Computed values

Task: estimate the DFT (r2SCAN) result for an O atom (bonded to 2 In, 1 Ga and 1 Zn; 2.78 Å from the defect) at an O vacancy holding one H (charge +1; as H on metal; the missing O was bonded to 3 In and 1 Zn; nearest metals In at 2.1 Å, In at 2.1 Å, In at 2.5 Å, Zn at 2.7 Å and Ga at 3.1 Å) in amorphous InGaZnO4 (cooled at 3 K/ps) (remark: not checked against measurements; a learned potential made the glass; without the cell's charged background, about 0.2 eV higher per unit of positive charge; with the core hole its sign may differ).
Answer: initial-state O 1s binding-energy shift (relative to its element's mean in the defect-free film) -0.26 eV and initial-state O 1s binding-energy shift (relative to the same atom without the defect) 0.08 eV